Simulation summary

Compound; Space group; Method; Remark; Result
BaMg; Cmcm; HSE; doubtful: it relaxed to a cell whose proportions differ from the given one's by over 8%; "density of states N(E) averaged over approximately EF ± 0.2 eV 0.826 states/eV per atom; average Fermi velocity 2.921 10⁵ m/s"
Ge2 Sn2 Sr1; P-3m1; r²SCAN; -; "density of states N(E) averaged over approximately EF ± 0.2 eV 0.226 states/eV per atom; orientationally averaged unscreened plasma frequency 3.770 eV; free-carrier plasma energy in the ab plane 4.503 eV; ωp ∥ c 1.446 eV; ρ0λ averaged over transport directions 30.14 10⁻¹⁶ Ω m²; ρ0λ within the basal plane 21.82 10⁻¹⁶ Ω m²"